Computed values

According to r2SCAN + T-matrix and Boltzmann transport, Fe<sub>C</sub> in zinc blende carborundum (neutral, off-site Fe, vacancy–interstitial-like, defect concentration 1×10²⁰ cm⁻³) (remark: this method missed its lab check; may not be converged in the phonon mesh) has a decrease in the lattice contribution to the thermal conductivity at 300 K of 64 % and an increase in inverse thermal conductivity at 300 K of 3.5 m K/kW.